crystal  symmetry  case  theory  remark  result
Cu  Fm-3m  P-P pair (P on Cu's site), 108-site supercell, 4.42 Å apart, on lattice sites 4.37 Å apart, sharing 2 host neighbours  r²SCAN  -  change in total relaxation volume on association of the two defects 0.2 Å³; maximum displacement d$_{max}$ of the host atoms 0.04 Å; q$_{Bader}$(P) -0.56 e; closest P-Cu contact 2.50 Å; offset Δr(P) from the lattice site 0.03 Å
diamond cubic elemental silicon  -  substitutional technetium, charge +1, spin 1, about Td symmetry, nucleus: Si with 4 Si at 2.35 to 2.37 Å, 3.89 Å from the atom with the most spin, mean of 12 alike  PBEsol on HSE06 geometries  not fully relaxed; another electronic state than HSE06's; not a gapped ground state in this method; the isotropic part lacks core polarization  isotropic hyperfine constant a(²⁹Si) -2.61 MHz; anisotropic ²⁹Si hyperfine constant b (A∥ = a + 2b) -0.34 MHz
CH$_3$CH$_2$CH$_2$C on Ir(211)  -  -  rev-vdW-DF2  -  nearest-neighbour C_ads–Ir_surf distance 2.02 Å; longest C-C bond length in the adsorbate 1.54 Å
1H-WS$_2$ monolayer, free-standing, with one top-side S point vacancy and one Ru atom  -  -  r2SCAN+rVV10  not checked against measurements  penetration barrier from above, relative to the landing site 5.05 eV; through-sheet diffusion barrier from below, starting at the landing site 2.77 eV
β-trisilicon tetranitride  -  carbon-phosphorus pair (C$_{Si}$–P$_{Si}$), charge -3, atom: C with 2 N at 1.50 to 1.53 Å, 1 P at 1.79 Å and 1 Si at 1.90 Å, part of the defect  PBEsol ΔSCF on r2SCAN geometries  such values missed their lab check  C 1s XPS chemical shift vs. C on the Si site (q = 0) -5.93 eV
zinc-blende Si$_{0.5}$Ge$_{0.5}$  -  silicon-site manganese, chemically ordered alloy, total spin moment of 3 μ_B in the 0 charge state and 4 μ_B in the -1 charge state  DD-r2SCAN  may be a broken-symmetry spin state  mass-weighted structural difference ΔQ = (Σ m$_i$ ΔR_i²)^½ between charge states 0 and -1 1.81 amu^½ Å; max. atomic displacement, 0/-1 0.07 Å
amorphous InGaZnO$_4$ with a low mass density of 5.24 g cm⁻³  -  O atom (bonded to 2 In and 1 Ga at 1.84 to 2.19 Å), defect-free, melt-quenched sample 8  r²SCAN  such values missed their lab check; a learned potential made the glass  C_Q (e²qQ/h) of ¹⁷O 4.48 MHz; EFG asymmetry parameter η 0.28
a free-standing (110) film of 4 cation layers cut from monoclinic (P21/c) HfO2  -  bare  r2SCAN on r2SCAN+rVV10 geometries  not checked against measurements  specific surface energy (mean of both faces) 1.59 J/m2; total energy relative to the bulk m-phase (P21/c) 941.6 meV per cation; size of the vacuum-level shift from one face to the other 0.00 eV
gaseous triphenylbismuth (BiPh3)  -  C atom (bonded to H and 2 C; the highest in binding energy of 3 such; one of 3 alike), free gas-phase molecule  HSE06 ΔSCF on r2SCAN+rVV10 geometries  its lab check passed, but lacked some of these elements  C 1s binding energy (referenced to the vacuum level, calibrated to one measured line) 289.95 eV; carbon 1s core-electron binding energy shift (ΔCEBE) from C bonded to 4 H in gaseous CH$_4$ -0.89 eV
Sb on the Si site at the (114)[1$\bar{1}$0] symmetric tilt grain boundary in C11b WSi$_2$  -  substitutional at the most compressed Si site, one solute per 0.82 nm²  r²SCAN  not checked against measurements  E$_{seg}$ relative to a substitutional site in bulk WSi$_2$ (negative if bound) 0.26 eV
gas-phase ion-pair formation e⁻ + PHEt → PEt⁺ + H⁻ + e⁻  -  -  B2GP-PLYP-D3(BJ)//ωB97X-D3(BJ)  not checked against measurements  thermochemical reaction threshold ΔE(0 K) 10.76 eV
As2Se3  C2/m  Mg on As's site, on the 4i site with 6 Se neighbours at a mean 2.68 Å  DD-RSH-CAM + a hydrogenic model with r2SCAN's band mass  this method missed its lab check  ε(-/0) − E$_v$ 0.00 eV; E$_c$ − ε(-/0) 0.94 eV